HSE predicts that ZrAl₃ZnN₅ (No. 160) (temperature: 300) has a κph at 300 K along the most thermally conductive direction, from the BTE at the HSE06 level of 38.18 W m⁻¹ K⁻¹, a Tr(κL)/3 of the isotope-pure crystal at 300 K from the phonon Boltzmann equation with HSE06 of 29.38 W m⁻¹ K⁻¹, a fraction of the scattering of heat-carrying phonons arising from four-phonon (4ph) processes in an HSE06 Boltzmann transport calculation at 300 K of 5.4 %, a Λ50 at 300 K (phonon BTE, HSE06) of 34.5 nm, a κ_lat (a axis, 300 K, HSE06 BTE) of 38.18 W m⁻¹ K⁻¹ and a κL along b at 300 K (BTE, HSE06) of 38.18 W m⁻¹ K⁻¹. HSE gives Sr₃BaCs₄As₄O₁₂ (No. 146) (temperature: 300) a κph at 300 K along the most thermally conductive direction, from the BTE at the HSE06 level of 0.43 W m⁻¹ K⁻¹, a Tr(κL)/3 of the isotope-pure crystal at 300 K from the phonon Boltzmann equation with HSE06 of 0.42 W m⁻¹ K⁻¹, a fraction of the scattering of heat-carrying phonons arising from four-phonon (4ph) processes in an HSE06 Boltzmann transport calculation at 300 K of 19.7 %, a Λ50 at 300 K (phonon BTE, HSE06) of 8.3 nm, a κ_lat (a axis, 300 K, HSE06 BTE) of 0.43 W m⁻¹ K⁻¹ and a κL along b at 300 K (BTE, HSE06) of 0.43 W m⁻¹ K⁻¹. HSE predicts that melilite-type V₂CoK₂O₇ (temperature: 300) (remark: without scattering by spins) has a κph at 300 K along the most thermally conductive direction, from the BTE at the HSE06 level of 1.24 W m⁻¹ K⁻¹, a Tr(κL)/3 of the isotope-pure crystal at 300 K from the phonon Boltzmann equation with HSE06 of 1.03 W m⁻¹ K⁻¹, a κ_lat (a axis, 300 K, HSE06 BTE) of 1.24 W m⁻¹ K⁻¹, a κL along b at 300 K (BTE, HSE06) of 1.24 W m⁻¹ K⁻¹ and a lattice thermal conductivity along the c axis at 300 K (BTE, HSE06) of 0.60 W m⁻¹ K⁻¹. HSE gives ScHO (R-3m) a κph at 300 K along the most thermally conductive direction, from the BTE at the HSE06 level of 8.52 W m⁻¹ K⁻¹. HSE gives ordered Ge₀.₂₅Si₀.₇₅C (No. 121) (temperature: 300) a κph at 300 K along the most thermally conductive direction, from the BTE at the HSE06 level of 196.48 W m⁻¹ K⁻¹, a Tr(κL)/3 of the isotope-pure crystal at 300 K from the phonon Boltzmann equation with HSE06 of 247.59 W m⁻¹ K⁻¹, a fraction of the scattering of heat-carrying phonons arising from four-phonon (4ph) processes in an HSE06 Boltzmann transport calculation at 300 K of 1.0 %, a Λ50 at 300 K (phonon BTE, HSE06) of 741.5 nm, a κ_lat (a axis, 300 K, HSE06 BTE) of 196.48 W m⁻¹ K⁻¹ and a κL along b at 300 K (BTE, HSE06) of 196.48 W m⁻¹ K⁻¹. HSE predicts that BeB2O4 (R-3) (temperature: 300, grain: 20) has a κph at 300 K along the most thermally conductive direction, from the BTE at the HSE06 level of 135.43 W m⁻¹ K⁻¹, a Tr(κL)/3 of the isotope-pure crystal at 300 K from the phonon Boltzmann equation with HSE06 of 105.12 W m⁻¹ K⁻¹, a fraction of the scattering of heat-carrying phonons arising from four-phonon (4ph) processes in an HSE06 Boltzmann transport calculation at 300 K of 1.9 %, a Λ50 at 300 K (phonon BTE, HSE06) of 325.1 nm, a κ_lat (a axis, 300 K, HSE06 BTE) of 87.06 W m⁻¹ K⁻¹ and a κL along b at 300 K (BTE, HSE06) of 87.06 W m⁻¹ K⁻¹. HSE gives Ga₂ZnGeN₄ (No. 36) (temperature: 300) a κph at 300 K along the most thermally conductive direction, from the BTE at the HSE06 level of 104.15 W m⁻¹ K⁻¹, a Tr(κL)/3 of the isotope-pure crystal at 300 K from the phonon Boltzmann equation with HSE06 of 104.86 W m⁻¹ K⁻¹, a fraction of the scattering of heat-carrying phonons arising from four-phonon (4ph) processes in an HSE06 Boltzmann transport calculation at 300 K of 3.1 %, a Λ50 at 300 K (phonon BTE, HSE06) of 552.1 nm, a κ_lat (a axis, 300 K, HSE06 BTE) of 92.76 W m⁻¹ K⁻¹ and a κL along b at 300 K (BTE, HSE06) of 87.08 W m⁻¹ K⁻¹. HSE predicts that Sr3MgSi2O8 (C2/c) (temperature: 300) has a κph at 300 K along the most thermally conductive direction, from the BTE at the HSE06 level of 1.94 W m⁻¹ K⁻¹, a Tr(κL)/3 of the isotope-pure crystal at 300 K from the phonon Boltzmann equation with HSE06 of 1.74 W m⁻¹ K⁻¹, a fraction of the scattering of heat-carrying phonons arising from four-phonon (4ph) processes in an HSE06 Boltzmann transport calculation at 300 K of 18.2 %, a Λ50 at 300 K (phonon BTE, HSE06) of 3.1 nm, a κ_lat (a axis, 300 K, HSE06 BTE) of 1.87 W m⁻¹ K⁻¹ and a κL along b at 300 K (BTE, HSE06) of 1.63 W m⁻¹ K⁻¹. HSE gives NiGeO3 (Pnma) (temperature: 300) (remark: without scattering by spins) a κph at 300 K along the most thermally conductive direction, from the BTE at the HSE06 level of 31.53 W m⁻¹ K⁻¹, a Tr(κL)/3 of the isotope-pure crystal at 300 K from the phonon Boltzmann equation with HSE06 of 19.80 W m⁻¹ K⁻¹, a κ_lat (a axis, 300 K, HSE06 BTE) of 17.49 W m⁻¹ K⁻¹, a κL along b at 300 K (BTE, HSE06) of 31.53 W m⁻¹ K⁻¹ and a lattice thermal conductivity along the c axis at 300 K (BTE, HSE06) of 8.75 W m⁻¹ K⁻¹. HSE gives B₄As₃P (No. 31) a κph at 300 K along the most thermally conductive direction, from the BTE at the HSE06 level of 308.68 W m⁻¹ K⁻¹. HSE predicts that ZnSc2S4 (Fd-3m) (temperature: 300) has a κph at 300 K along the most thermally conductive direction, from the BTE at the HSE06 level of 9.04 W m⁻¹ K⁻¹, a Tr(κL)/3 of the isotope-pure crystal at 300 K from the phonon Boltzmann equation with HSE06 of 9.13 W m⁻¹ K⁻¹, a fraction of the scattering of heat-carrying phonons arising from four-phonon (4ph) processes in an HSE06 Boltzmann transport calculation at 300 K of 5.6 %, a Λ50 at 300 K (phonon BTE, HSE06) of 137.0 nm, a κ_lat (a axis, 300 K, HSE06 BTE) of 9.04 W m⁻¹ K⁻¹ and a κL along b at 300 K (BTE, HSE06) of 9.04 W m⁻¹ K⁻¹. HSE gives BaGe₄O₉ (No. 150) (temperature: 300) a κph at 300 K along the most thermally conductive direction, from the BTE at the HSE06 level of 5.89 W m⁻¹ K⁻¹, a Tr(κL)/3 of the isotope-pure crystal at 300 K from the phonon Boltzmann equation with HSE06 of 3.33 W m⁻¹ K⁻¹, a fraction of the scattering of heat-carrying phonons arising from four-phonon (4ph) processes in an HSE06 Boltzmann transport calculation at 300 K of 9.6 %, a Λ50 at 300 K (phonon BTE, HSE06) of 17.9 nm and a lattice thermal conductivity along the c axis at 300 K (BTE, HSE06) of 5.89 W m⁻¹ K⁻¹. HSE gives FeMgF₄ (No. 65) (temperature: 300) (remark: without scattering by spins) a κph at 300 K along the most thermally conductive direction, from the BTE at the HSE06 level of 11.30 W m⁻¹ K⁻¹, a Tr(κL)/3 of the isotope-pure crystal at 300 K from the phonon Boltzmann equation with HSE06 of 9.03 W m⁻¹ K⁻¹, a κ_lat (a axis, 300 K, HSE06 BTE) of 7.34 W m⁻¹ K⁻¹, a κL along b at 300 K (BTE, HSE06) of 8.35 W m⁻¹ K⁻¹ and a lattice thermal conductivity along the c axis at 300 K (BTE, HSE06) of 11.30 W m⁻¹ K⁻¹. HSE gives Al₃Li₄Te₆I (No. 146) (temperature: 300) a κph at 300 K along the most thermally conductive direction, from the BTE at the HSE06 level of 4.41 W m⁻¹ K⁻¹, a Tr(κL)/3 of the isotope-pure crystal at 300 K from the phonon Boltzmann equation with HSE06 of 4.18 W m⁻¹ K⁻¹, a relative weight of four-phonon processes in the scattering of heat-conducting phonons at 300 K with the HSE06 hybrid functional of 16 %, a Λ50 at 300 K (phonon BTE, HSE06) of 160.7 nm, a κ_lat (a axis, 300 K, HSE06 BTE) of 3.95 W m⁻¹ K⁻¹ and a κL along b at 300 K (BTE, HSE06) of 3.95 W m⁻¹ K⁻¹. HSE predicts that AlSiCN (No. 156) (temperature: 300) has a κph at 300 K along the most thermally conductive direction, from the BTE at the HSE06 level of 349.99 W m⁻¹ K⁻¹, a Tr(κL)/3 of the isotope-pure crystal at 300 K from the phonon Boltzmann equation with HSE06 of 321.70 W m⁻¹ K⁻¹, a fraction of the scattering of heat-carrying phonons arising from four-phonon (4ph) processes in an HSE06 Boltzmann transport calculation at 300 K of 1.6 %, a Λ50 at 300 K (phonon BTE, HSE06) of 494.8 nm, a κ_lat (a axis, 300 K, HSE06 BTE) of 349.99 W m⁻¹ K⁻¹ and a κL along b at 300 K (BTE, HSE06) of 349.99 W m⁻¹ K⁻¹. HSE gives Zn₃GeP₂Se₂ (No. 115) (temperature: 300) a κph at 300 K along the most thermally conductive direction, from the BTE at the HSE06 level of 18.66 W m⁻¹ K⁻¹, a Tr(κL)/3 of the isotope-pure crystal at 300 K from the phonon Boltzmann equation with HSE06 of 17.82 W m⁻¹ K⁻¹, a fraction of the scattering of heat-carrying phonons arising from four-phonon (4ph) processes in an HSE06 Boltzmann transport calculation at 300 K of 11.3 %, a Λ50 at 300 K (phonon BTE, HSE06) of 198.9 nm, a κ_lat (a axis, 300 K, HSE06 BTE) of 18.66 W m⁻¹ K⁻¹ and a κL along b at 300 K (BTE, HSE06) of 18.66 W m⁻¹ K⁻¹. HSE predicts that ScSeS (No. 2) has a κph at 300 K along the most thermally conductive direction, from the BTE at the HSE06 level of 3.18 W m⁻¹ K⁻¹. HSE predicts that HfSnO4 (Cmmm) (temperature: 300) has a κph at 300 K along the most thermally conductive direction, from the BTE at the HSE06 level of 48.54 W m⁻¹ K⁻¹, a Tr(κL)/3 of the isotope-pure crystal at 300 K from the phonon Boltzmann equation with HSE06 of 34.57 W m⁻¹ K⁻¹, a fraction of the scattering of heat-carrying phonons arising from four-phonon (4ph) processes in an HSE06 Boltzmann transport calculation at 300 K of 3.4 %, a Λ50 at 300 K (phonon BTE, HSE06) of 78.1 nm, a κ_lat (a axis, 300 K, HSE06 BTE) of 27.89 W m⁻¹ K⁻¹ and a κL along b at 300 K (BTE, HSE06) of 25.34 W m⁻¹ K⁻¹. HSE predicts that Mg4Zr15O34 (P-1) (temperature: 300) has a κph at 300 K along the most thermally conductive direction, from the BTE at the HSE06 level of 2.07 W m⁻¹ K⁻¹, a Tr(κL)/3 of the isotope-pure crystal at 300 K from the phonon Boltzmann equation with HSE06 of 1.93 W m⁻¹ K⁻¹, a fraction of the scattering of heat-carrying phonons arising from four-phonon (4ph) processes in an HSE06 Boltzmann transport calculation at 300 K of 13.1 %, a Λ50 at 300 K (phonon BTE, HSE06) of 13.7 nm, a κ_lat (a axis, 300 K, HSE06 BTE) of 1.76 W m⁻¹ K⁻¹ and a κL along b at 300 K (BTE, HSE06) of 2.02 W m⁻¹ K⁻¹. HSE gives α-Ga₄GeO₈ (No. 12) (temperature: 300) a κph at 300 K along the most thermally conductive direction, from the BTE at the HSE06 level of 22.15 W m⁻¹ K⁻¹, a Tr(κL)/3 of the isotope-pure crystal at 300 K from the phonon Boltzmann equation with HSE06 of 15.09 W m⁻¹ K⁻¹, a fraction of the scattering of heat-carrying phonons arising from four-phonon (4ph) processes in an HSE06 Boltzmann transport calculation at 300 K of 4.5 %, a Λ50 at 300 K (phonon BTE, HSE06) of 56.8 nm, a κ_lat (a axis, 300 K, HSE06 BTE) of 9.33 W m⁻¹ K⁻¹ and a κL along b at 300 K (BTE, HSE06) of 22.15 W m⁻¹ K⁻¹. HSE gives Al2TiO5 (P-1) (temperature: 300) a κph at 300 K along the most thermally conductive direction, from the BTE at the HSE06 level of 14.17 W m⁻¹ K⁻¹, a Tr(κL)/3 of the isotope-pure crystal at 300 K from the phonon Boltzmann equation with HSE06 of 13.18 W m⁻¹ K⁻¹, a fraction of the scattering of heat-carrying phonons arising from four-phonon (4ph) processes in an HSE06 Boltzmann transport calculation at 300 K of 4.1 %, a Λ50 at 300 K (phonon BTE, HSE06) of 38.6 nm, a κ_lat (a axis, 300 K, HSE06 BTE) of 12.34 W m⁻¹ K⁻¹ and a κL along b at 300 K (BTE, HSE06) of 12.90 W m⁻¹ K⁻¹. Experimentally, Al2TiO5 (tialite, Cmcm) has a thermal conductivity of 2 W/(m K) (ceramic, sintered at 1500 C, density only 2.9-3.0 g/cm3). HSE predicts that Sn₂ZnHgP₄ (No. 82) (temperature: 300) has a κph at 300 K along the most thermally conductive direction, from the BTE at the HSE06 level of 9.26 W m⁻¹ K⁻¹, a Tr(κL)/3 of the isotope-pure crystal at 300 K from the phonon Boltzmann equation with HSE06 of 9.51 W m⁻¹ K⁻¹, a relative weight of four-phonon processes in the scattering of heat-conducting phonons at 300 K with the HSE06 hybrid functional of 18 %, a Λ50 at 300 K (phonon BTE, HSE06) of 176.8 nm, a κ_lat (a axis, 300 K, HSE06 BTE) of 9.26 W m⁻¹ K⁻¹ and a κL along b at 300 K (BTE, HSE06) of 9.26 W m⁻¹ K⁻¹. HSE predicts that ZnCuO₂ (No. 115) (temperature: 300) (remark: without scattering by spins) has a κph at 300 K along the most thermally conductive direction, from the BTE at the HSE06 level of 20.91 W m⁻¹ K⁻¹, a Tr(κL)/3 of the isotope-pure crystal at 300 K from the phonon Boltzmann equation with HSE06 of 19.67 W m⁻¹ K⁻¹, a κ_lat (a axis, 300 K, HSE06 BTE) of 20.91 W m⁻¹ K⁻¹, a κL along b at 300 K (BTE, HSE06) of 20.91 W m⁻¹ K⁻¹ and a lattice thermal conductivity along the c axis at 300 K (BTE, HSE06) of 15.63 W m⁻¹ K⁻¹. HSE gives Si₃As₄ (No. 12) (temperature: 300) a κph at 300 K along the most thermally conductive direction, from the BTE at the HSE06 level of 30.43 W m⁻¹ K⁻¹, a Tr(κL)/3 of the isotope-pure crystal at 300 K from the phonon Boltzmann equation with HSE06 of 13.88 W m⁻¹ K⁻¹, a fraction of the scattering of heat-carrying phonons arising from four-phonon (4ph) processes in an HSE06 Boltzmann transport calculation at 300 K of 8.1 %, a Λ50 at 300 K (phonon BTE, HSE06) of 91.2 nm, a κ_lat (a axis, 300 K, HSE06 BTE) of 2.78 W m⁻¹ K⁻¹ and a κL along b at 300 K (BTE, HSE06) of 30.43 W m⁻¹ K⁻¹.